Relaxed structures from a DFT study of these cases:
- rutile TiO2 with 4 V for Ti and 1 Ti vacancy in 12 formula units; lowest arrangement found, stress-free
- anatase TiO2 with 4 V for Ti and 1 Ti vacancy in 12 formula units; lowest arrangement found, stress-free
- α-PbO2-type TiO2 with 4 V for Ti and 1 Ti vacancy in 12 formula units; lowest arrangement found, stress-free

They can include metastable forms, forms that only their symmetry keeps from distorting, and reference structures, such as a clean host or a free molecule. Many lattices were held, and may come from another functional. Learned potentials proposed many of the starting structures, and made any amorphous part.

A crystal, started in the rutile structure (24 O, 7 Ti and 4 V atoms), loosely relaxed in PBEsol with the lattice free:
35
Lattice="4.574 4.5629 -0.003 4.6143 -4.6031 -0.0166 0.0191 -0.0134 -8.7141" pbc="T T T"
Ti 9.132 -0.036 -8.732
O 8.311 0.838 -7.293
Ti 2.541 2.119 -7.295
O 5.49 3.616 -7.305
Ti 6.771 2.111 -7.234
O 5.576 -1.035 -7.101
O 3.785 0.875 -7.093
V 4.628 -0.297 -6.009
O 3.225 -1.431 -5.87
Ti 0.118 -0.027 -5.792
O 1.464 1.325 -5.829
O 5.993 1.311 -5.789
O 3.234 3.154 -5.795
O 5.459 -0.942 -4.459
O 3.768 -3.702 -4.392
Ti 6.826 -2.216 -4.406
O 0.937 -0.917 -4.324
O 3.661 0.852 -4.284
Ti 6.862 2.18 -4.244
O 5.967 1.279 -2.953
O 6.003 -3.166 -2.875
O 3.232 -1.43 -2.874
O 7.753 -1.383 -2.894
Ti 9.124 -0.059 -2.915
V 4.408 0.197 -2.884
O 3.641 0.957 -1.687
O 5.516 -0.97 -1.606
O 3.737 -3.668 -1.468
V 6.621 -2.161 -1.486
O 0.961 -0.899 -1.469
V 2.379 -2.104 -1.259
O 3.204 -1.367 -0.06
O 1.427 1.415 -0.07
O 6.098 1.43 -0.142
O 3.175 3.163 -0.099

A crystal, started in the rutile structure (24 O, 7 Ti and 4 V atoms), relaxed in PBEsol with the lattice free:
35
Lattice="4.5653 4.5691 -0.0009 4.609 -4.6127 0.0095 -0.0085 0.0102 -8.7153" pbc="T T T"
Ti 0.068 0.002 -8.71
O 3.626 0.853 -7.37
O 0.917 -0.91 -7.297
O 8.269 0.832 -7.262
Ti 2.332 -2.296 -7.165
Ti 6.738 -2.253 -7.238
O 5.42 -0.943 -7.206
O 5.935 1.304 -5.865
O 3.207 -1.454 -5.776
Ti 9.11 -0.064 -5.796
O 1.396 1.351 -5.834
O 3.212 3.133 -5.845
V 4.798 -0.079 -5.639
O 5.589 -0.993 -4.555
O 3.687 0.826 -4.564
O 3.719 -3.707 -4.355
O 0.947 -0.915 -4.354
Ti 2.444 2.075 -4.345
V 2.372 -2.136 -4.141
O 3.207 -1.39 -2.956
O 6.072 1.427 -3.033
Ti 4.626 -4.544 -2.879
O 3.151 3.145 -2.855
O 1.412 1.396 -2.845
O 8.257 0.84 -1.474
O 5.455 3.627 -1.473
V 6.732 -2.05 -1.441
Ti 6.759 2.123 -1.395
O 5.527 -0.956 -1.334
O 3.603 0.906 -1.255
O 5.954 -3.191 -0.063
O 7.736 -1.429 -0.057
O 3.201 -1.454 -0.036
V 4.308 0.104 -0.044
O 5.935 1.282 0.001

A crystal, started in the rutile structure (24 O, 7 Ti and 4 V atoms), relaxed in r2SCAN+rVV10 with the lattice free:
35
Lattice="4.5467 4.5517 -0.0018 4.6031 -4.6082 0.0075 -0.0057 0.0092 -8.7382" pbc="T T T"
O 3.613 0.858 -7.399
Ti 6.732 -2.244 -7.268
O 0.916 -0.911 -7.322
O 8.248 0.82 -7.281
Ti 2.336 -2.29 -7.176
O 5.414 -0.94 -7.217
O 5.922 1.296 -5.866
O 3.205 3.12 -5.858
O 3.207 -1.445 -5.793
Ti 9.11 -0.07 -5.822
O 1.396 1.345 -5.85
V 4.789 -0.098 -5.637
O 3.686 0.813 -4.557
O 5.577 -0.996 -4.55
O 3.712 -3.704 -4.368
O 0.947 -0.915 -4.364
Ti 2.45 2.064 -4.362
V 2.371 -2.164 -4.145
O 3.208 -1.405 -2.973
O 6.04 1.411 -3.036
Ti 4.609 -4.567 -2.897
O 1.405 1.39 -2.854
O 3.146 3.129 -2.863
V 6.683 -2.069 -1.46
O 8.231 0.825 -1.486
O 5.444 3.613 -1.472
O 5.507 -0.959 -1.372
Ti 6.747 2.118 -1.395
O 3.597 0.896 -1.267
O 5.932 -3.181 -0.07
O 7.708 -1.426 -0.066
O 3.205 -1.453 -0.031
Ti 0.051 -0.017 -0.003
V 4.296 0.118 -0.045
O 5.921 1.268 -0.002

A crystal, started in the rutile structure (24 O, 7 Ti and 4 V atoms), relaxed in LDA with the lattice free:
35
Lattice="4.5141 4.5204 -0.0038 4.5572 -4.5635 0.004 -0.0005 0.0078 -8.6466" pbc="T T T"
Ti 0.035 -0.002 -8.646
O 5.868 1.277 -8.641
O 3.592 0.845 -7.299
Ti 6.687 -2.225 -7.193
O 0.917 -0.899 -7.243
O 5.369 -0.928 -7.161
O 8.183 0.83 -7.213
Ti 2.307 -2.275 -7.119
O 1.387 1.336 -5.788
O 5.875 1.298 -5.815
O 3.188 3.101 -5.798
Ti 4.49 4.497 -5.767
O 3.183 -1.426 -5.733
V 4.733 -0.08 -5.597
O 5.537 -0.991 -4.521
O 3.65 0.818 -4.519
O 3.674 -3.659 -4.33
O 0.945 -0.905 -4.321
Ti 2.413 2.072 -4.308
V 2.38 -2.151 -4.121
O 5.993 1.404 -3.019
Ti 4.571 -4.539 -2.871
O 3.189 -1.392 -2.928
O 1.39 1.386 -2.817
O 3.124 3.117 -2.83
O 8.16 0.829 -1.475
O 5.403 3.589 -1.467
V 6.629 -2.059 -1.439
Ti 6.687 2.102 -1.402
O 5.455 -0.936 -1.322
O 3.551 0.915 -1.245
O 5.883 -3.153 -0.076
O 7.655 -1.407 -0.063
O 3.171 -1.434 -0.042
V 4.265 0.105 -0.047

A crystal, started in the rutile structure (24 O, 7 Ti and 4 V atoms), relaxed in PBEsol with the lattice free:
35
Lattice="4.5961 4.5984 0.0007 4.5909 -4.5932 0.0034 -0.0038 0.0027 -8.7364" pbc="T T T"
Ti 4.563 -0.045 -8.652
O 8.272 0.845 -7.386
O 5.473 3.674 -7.376
O 3.652 0.951 -7.345
Ti 6.812 2.373 -7.286
O 5.468 -0.888 -7.248
V 2.478 2.298 -7.133
O 5.949 -3.211 -6.095
O 3.264 3.237 -6.048
O 3.237 -1.436 -5.858
Ti 0.131 0.08 -5.838
O 6.014 1.344 -5.824
V 4.812 -0.104 -5.626
O 3.783 0.77 -4.507
O 3.749 -3.7 -4.367
Ti 2.411 -2.298 -4.364
O 0.948 -0.875 -4.395
O 5.544 -0.919 -4.424
O 3.197 -1.406 -2.904
Ti 0.175 0.083 -2.922
Ti 4.464 0.137 -2.872
O 5.986 1.402 -2.945
O 7.832 -1.327 -2.718
O 1.391 1.368 -2.664
V 6.901 -2.079 -1.611
O 5.48 -0.886 -1.493
O 3.669 0.934 -1.443
O 8.282 0.865 -1.378
Ti 6.765 2.311 -1.437
O 5.458 3.666 -1.376
V 4.635 -4.353 -0.013
O 5.876 -3.244 -0.006
O 7.61 -1.504 -0.02
O 3.189 -1.419 -0.012
O 5.998 1.367 0.001

A crystal, started in the rutile structure (24 O, 7 Ti and 4 V atoms), relaxed in r2SCAN+rVV10 with the lattice free:
35
Lattice="4.5865 4.5869 -0.0008 4.5747 -4.5751 0.0016 -0.0007 0.0024 -8.7609" pbc="T T T"
Ti 4.575 -0.042 -8.669
O 8.251 0.85 -7.41
O 3.648 0.951 -7.358
O 5.46 3.665 -7.399
O 5.467 -0.883 -7.273
Ti 6.796 2.348 -7.312
V 2.478 2.299 -7.143
O 5.94 -3.193 -6.102
O 3.256 3.225 -6.049
O 3.23 -1.423 -5.876
Ti 0.138 0.081 -5.855
O 5.995 1.347 -5.845
V 4.746 -0.127 -5.633
O 3.771 0.786 -4.516
O 3.735 -3.681 -4.386
Ti 2.363 -2.317 -4.384
O 0.947 -0.872 -4.407
O 5.51 -0.927 -4.448
O 5.971 1.396 -2.95
O 3.184 -1.398 -2.919
Ti 0.179 0.102 -2.93
Ti 4.45 0.127 -2.87
O 7.808 -1.315 -2.742
O 1.396 1.378 -2.688
V 6.907 -2.068 -1.622
O 5.467 -0.883 -1.494
O 3.654 0.936 -1.453
O 8.263 0.873 -1.387
Ti 6.776 2.326 -1.447
O 5.451 3.665 -1.388
V 4.625 -4.34 -0.013
O 5.857 -3.236 -0.006
O 7.6 -1.49 -0.027
O 3.183 -1.408 -0.01
O 5.979 1.372 -0.009

A crystal, started in the rutile structure (24 O, 7 Ti and 4 V atoms), relaxed in LDA with the lattice free:
35
Lattice="4.5493 4.5526 -0.0003 4.5322 -4.5355 -0.0003 0.0006 0.0001 -8.6684" pbc="T T T"
Ti 4.519 -0.031 -8.595
O 3.621 0.939 -7.276
O 8.174 0.851 -7.335
O 5.417 3.64 -7.331
O 5.425 -0.878 -7.193
Ti 6.75 2.323 -7.232
V 2.451 2.289 -7.076
O 5.879 -3.166 -6.051
O 3.239 3.214 -5.984
O 3.209 -1.41 -5.818
Ti 0.116 0.082 -5.793
O 5.942 1.336 -5.783
V 4.718 -0.122 -5.594
O 3.727 0.783 -4.478
O 0.939 -0.869 -4.365
O 5.461 -0.91 -4.381
O 3.697 -3.649 -4.334
Ti 2.343 -2.28 -4.336
O 3.156 -1.38 -2.885
Ti 0.163 0.077 -2.896
Ti 4.407 0.139 -2.863
O 5.914 1.39 -2.927
O 7.755 -1.302 -2.711
O 1.383 1.353 -2.641
V 6.83 -2.053 -1.601
O 5.421 -0.87 -1.486
O 3.624 0.935 -1.422
O 8.185 0.87 -1.375
Ti 6.734 2.285 -1.431
O 5.406 3.632 -1.358
V 4.601 -4.323 -0.013
O 5.818 -3.192 -0.009
O 7.54 -1.463 -0.019
O 3.16 -1.4 -0.013
O 5.932 1.356 -0.005

A crystal, started in the columbite structure (24 O, 7 Ti and 4 V atoms), loosely relaxed in PBEsol with the lattice free:
35
Lattice="4.5119 -0.0245 -4.876 4.4513 5.4512 -0.0288 4.5177 -5.5319 4.8541" pbc="T T T"
V 6.463 3.468 -3.559
O 5.625 -0.734 -2.776
O 5.705 2.136 -2.84
O 7.975 0.585 -2.053
O 7.726 3.356 -2.129
O 7.832 -2.187 -2.032
O 3.369 0.649 -1.884
Ti 9.041 -1.008 -1.266
Ti 4.552 -0.928 -1.322
Ti 6.761 1.739 -1.298
V 11.353 1.724 -1.163
O 1.072 0.58 -0.641
O 10.079 0.646 -0.452
O 10.238 -2.153 -0.396
O 5.739 -2.112 -0.412
O 5.519 0.643 -0.43
O 5.618 3.388 -0.428
O 7.724 -3.397 0.267
O 12.429 -0.928 0.317
O 7.782 2.036 0.34
O 3.509 -0.713 0.418
O 8.009 -0.672 0.375
O 3.193 2.01 0.351
Ti 2.256 -1.781 1.227
Ti 6.751 -1.838 1.179
Ti 4.506 0.94 1.185
Ti 8.971 0.915 1.152
O 10.055 -0.775 1.878
O 5.797 -3.428 2.046
O 5.551 -0.684 2.019
O 5.722 2.025 2.027
O 7.868 -2.048 2.837
O 7.935 0.619 2.844
V 6.765 -3.891 3.648
V 8.865 -1.016 3.868

A crystal, started in the columbite structure (24 O, 7 Ti and 4 V atoms), loosely relaxed in PBEsol with the lattice free:
35
Lattice="4.5349 0.0096 -4.8933 4.5032 5.4865 -0.0401 4.4639 -5.4897 4.8384" pbc="T T T"
V 6.523 3.497 -3.567
O 5.62 -0.697 -2.801
O 5.748 2.182 -2.849
O 7.827 -2.109 -2.057
O 8.006 0.654 -2.069
O 7.78 3.422 -2.149
O 3.375 0.703 -1.896
Ti 9.126 -0.917 -1.395
Ti 4.496 -0.792 -1.4
Ti 6.781 1.811 -1.276
Ti 11.286 1.822 -1.316
O 1.106 0.594 -0.603
O 5.67 3.451 -0.456
O 10.242 -2.097 -0.427
O 5.73 -2.01 -0.375
O 5.529 0.701 -0.446
O 10.047 0.685 -0.435
O 12.419 -0.824 0.255
O 7.794 2.103 0.335
O 7.708 -3.257 0.402
O 3.504 -0.663 0.409
O 7.932 -0.642 0.409
O 3.215 2.041 0.358
V 6.888 -1.903 0.988
Ti 2.256 -1.751 1.194
Ti 4.484 0.931 1.154
Ti 9.027 0.992 1.164
O 10.058 -0.694 1.839
O 5.566 -0.677 1.999
O 5.721 2.074 2.008
O 5.73 -3.361 2.066
O 7.819 -1.968 2.788
O 8.017 0.634 2.831
V 6.661 -3.809 3.646
V 8.789 -0.934 3.796

A crystal, started in the columbite structure (24 O, 7 Ti and 4 V atoms), loosely relaxed in PBEsol with the lattice free:
35
Lattice="4.5271 -0.0319 -4.8988 4.474 5.4724 -0.0137 4.4944 -5.5017 4.8327" pbc="T T T"
Ti 4.54 0.999 -3.613
V 6.772 3.622 -3.398
O 5.749 2.221 -3.039
O 5.606 -0.594 -2.787
O 8.114 0.597 -2.224
O 7.755 -2.095 -2.145
O 7.841 3.617 -2.136
O 3.533 0.735 -2.027
Ti 9.073 -1.007 -1.315
V 4.828 -0.717 -1.256
Ti 11.337 1.791 -1.342
O 5.706 -2.057 -0.501
O 10.303 -2.092 -0.523
O 10.042 0.65 -0.508
O 1.025 0.696 -0.391
O 5.444 0.546 -0.345
O 5.691 3.518 -0.282
O 7.794 -3.39 0.3
O 8.013 -0.66 0.313
O 3.434 -0.693 0.403
O 12.42 -0.712 0.36
O 3.36 2.086 0.423
O 7.864 2.146 0.435
V 2.459 -2.002 0.935
Ti 9.082 0.858 1.09
Ti 6.808 -1.786 1.181
V 4.431 0.987 1.303
O 5.678 2.071 1.949
O 5.774 -3.409 1.973
O 5.563 -0.662 1.961
O 10.104 -0.668 1.972
O 7.829 -2.076 2.756
O 7.978 0.65 2.762
Ti 6.728 -3.644 3.629
Ti 8.914 -0.9 3.75

A crystal, started in the columbite structure (24 O, 7 Ti and 4 V atoms), loosely relaxed in PBEsol with the lattice free:
35
Lattice="4.5403 0.0169 -4.9186 4.4991 5.4958 -0.0571 4.4491 -5.5054 4.853" pbc="T T T"
Ti 6.848 3.72 -3.775
Ti 4.542 0.948 -3.696
O 5.537 -0.639 -2.855
O 5.738 2.081 -2.924
O 7.886 -1.983 -2.061
O 8.055 0.623 -2.069
O 3.455 0.673 -2.072
O 7.784 3.411 -2.114
Ti 4.544 -0.887 -1.308
V 11.235 1.635 -1.29
Ti 6.836 1.813 -1.278
V 8.85 -0.898 -1.057
O 10.102 0.579 -0.672
O 10.158 -2.045 -0.518
O 5.601 3.519 -0.49
O 5.723 -2.085 -0.398
O 1.007 0.658 -0.434
O 5.521 0.698 -0.436
O 7.707 -3.448 0.316
O 7.924 -0.827 0.285
O 12.458 -0.682 0.301
O 7.64 2.233 0.28
O 3.478 -0.595 0.392
O 3.27 2.122 0.364
V 6.483 -1.989 1.235
Ti 2.356 -1.855 1.179
Ti 4.513 0.963 1.152
O 5.588 -0.706 1.863
O 5.745 -3.302 2.018
O 9.997 -0.736 2.058
O 5.737 2.082 2.067
O 7.791 -2.033 2.754
O 7.848 0.617 2.974
V 9.012 -0.935 3.414
Ti 6.667 -3.723 3.615

A crystal, started in the columbite structure (24 O, 7 Ti and 4 V atoms), loosely relaxed in PBEsol with the lattice free:
35
Lattice="4.5023 -0.0618 -4.8494 4.4416 5.4542 0.0129 4.5911 -5.5664 4.8627" pbc="T T T"
Ti 4.507 0.908 -3.674
Ti 6.743 3.617 -3.686
O 5.542 -0.728 -2.817
O 5.731 1.979 -2.793
O 7.815 -2.174 -1.999
O 3.474 0.597 -2.033
O 7.951 0.576 -1.962
O 7.73 3.275 -2.006
Ti 4.473 -0.952 -1.268
V 11.37 1.517 -1.222
V 6.858 1.704 -1.189
Ti 8.993 -0.994 -0.929
O 10.143 0.5 -0.593
O 10.265 -2.265 -0.371
O 1.015 0.638 -0.442
O 5.564 0.665 -0.427
O 5.571 3.42 -0.423
O 5.685 -2.108 -0.321
O 7.598 2.119 0.246
O 7.83 -3.569 0.321
O 12.546 -0.838 0.424
O 3.502 -0.656 0.42
O 3.286 2.071 0.411
O 7.908 -0.963 0.465
V 6.535 -1.93 1.205
Ti 4.493 0.938 1.154
Ti 2.327 -1.849 1.323
O 5.937 -3.368 2.034
O 5.559 -0.769 1.965
O 5.759 2.005 2.046
O 10.13 -0.871 2.148
O 7.906 -2.117 2.881
O 7.933 0.537 2.982
V 9.148 -1.095 3.545
Ti 6.798 -3.773 3.586

A crystal, started in the columbite structure (24 O, 7 Ti and 4 V atoms), relaxed in PBEsol with the lattice free:
35
Lattice="4.5265 0.016 -4.8731 4.5162 5.5157 -0.0274 4.4531 -5.4879 4.8231" pbc="T T T"
V 4.702 0.898 -3.872
V 6.813 3.864 -3.716
O 5.464 -0.611 -2.901
O 5.628 1.998 -2.906
O 7.998 0.643 -2.073
O 7.753 3.408 -2.145
O 7.765 -2.114 -2.035
O 3.415 0.712 -1.928
Ti 8.946 -0.971 -1.307
Ti 4.469 -0.972 -1.218
V 11.244 1.769 -1.242
Ti 6.66 1.862 -1.17
O 10.085 0.757 -0.487
O 5.708 -2.122 -0.439
O 10.274 -2.007 -0.44
O 5.507 0.593 -0.433
O 1.064 0.822 -0.358
O 5.786 3.277 -0.392
O 7.77 -3.439 0.32
O 3.258 2.099 0.346
O 3.446 -0.678 0.369
O 7.99 -0.648 0.366
O 7.815 2.042 0.373
O 12.377 -0.554 0.512
Ti 2.161 -1.852 1.137
Ti 6.747 -1.782 1.147
Ti 4.45 0.931 1.232
Ti 8.987 0.904 1.301
O 10.103 -0.633 1.799
O 5.522 -0.666 1.984
O 5.685 -3.417 2.061
O 5.7 2.106 2.066
O 7.747 -2.174 2.73
O 7.808 0.755 2.796
V 6.971 -3.471 3.482

A crystal, started in the columbite structure (24 O, 7 Ti and 4 V atoms), loosely relaxed in r2SCAN+rVV10 with the lattice free:
35
Lattice="4.5221 0.0155 -4.8745 4.509 5.512 -0.0295 4.447 -5.487 4.8222" pbc="T T T"
V 4.702 0.895 -3.88
V 6.798 3.868 -3.716
O 5.461 -0.607 -2.902
O 5.62 2.003 -2.916
O 7.979 0.635 -2.079
O 7.745 3.4 -2.15
O 7.758 -2.12 -2.039
O 3.408 0.711 -1.94
Ti 8.932 -0.976 -1.306
Ti 4.464 -0.972 -1.221
V 11.233 1.756 -1.247
Ti 6.649 1.859 -1.181
O 10.074 0.75 -0.485
O 5.698 -2.122 -0.438
O 10.256 -2.016 -0.438
O 5.505 0.589 -0.431
O 1.065 0.801 -0.36
O 5.768 3.272 -0.394
O 7.764 -3.435 0.313
O 3.26 2.103 0.343
O 3.438 -0.673 0.365
O 7.977 -0.643 0.366
O 7.808 2.047 0.367
O 12.353 -0.56 0.496
Ti 2.155 -1.85 1.131
Ti 6.735 -1.779 1.146
Ti 4.443 0.929 1.231
Ti 8.976 0.91 1.298
O 10.093 -0.631 1.813
O 5.516 -0.663 1.987
O 5.677 -3.407 2.064
O 5.689 2.106 2.067
O 7.746 -2.175 2.734
O 7.795 0.74 2.8
V 6.975 -3.47 3.482

A crystal, started in the columbite structure (24 O, 7 Ti and 4 V atoms), loosely relaxed in LDA with the lattice free:
35
Lattice="4.4782 0.0096 -4.8306 4.4666 5.4493 -0.0216 4.421 -5.4307 4.7883" pbc="T T T"
V 4.644 0.874 -3.842
V 6.733 3.795 -3.677
O 5.414 -0.607 -2.87
O 5.575 1.983 -2.885
O 7.674 3.355 -2.119
O 7.686 -2.107 -2.008
O 7.912 0.625 -2.045
O 3.392 0.698 -1.92
Ti 8.86 -0.96 -1.285
Ti 4.435 -0.961 -1.206
V 11.135 1.742 -1.224
Ti 6.593 1.847 -1.172
O 9.977 0.731 -0.466
O 5.656 -2.11 -0.427
O 10.178 -2 -0.429
O 5.454 0.579 -0.425
O 1.061 0.814 -0.365
O 5.709 3.242 -0.383
O 7.704 -3.41 0.329
O 3.222 2.076 0.35
O 3.413 -0.666 0.372
O 7.916 -0.646 0.373
O 7.732 2.019 0.378
O 12.266 -0.562 0.521
Ti 2.144 -1.841 1.127
Ti 6.684 -1.779 1.156
Ti 4.407 0.911 1.218
Ti 8.899 0.876 1.291
O 10.003 -0.642 1.805
O 5.643 -3.379 2.047
O 5.471 -0.658 1.976
O 5.643 2.076 2.061
O 7.688 -2.146 2.721
O 7.737 0.729 2.783
V 6.907 -3.442 3.461
